First-principles data

| formula | case | functional | remark | min. Zr-N bond distance [Å] | length of the longest zirconium–nitrogen bond [Å] | internuclear distance of the zirconium-carbon bond [Å] | length of the shortest bond from zirconium to surface cobalt [Å] | maximum Zr–Co bond distance to the substrate [Å] | Δz above the uppermost heavy atom of the adsorbate-free surface [Å] |
|---|---|---|---|---|---|---|---|---|---|
| adsorbate-free (111) surface of CoSi2 with Si/Co/Si as its top three atomic layers | Zr atom (bonded to 3 N and C, and to 3 Co of the surface) of intact adsorbed ZrCp(NMe2)3, at a coverage of 0.91/nm² | r2SCAN+rVV10 | partly dissociated, with a bond stretched by over 18% | 2.25 | 2.32 | 2.47 | 3.22 | 3.24 | 1.8 |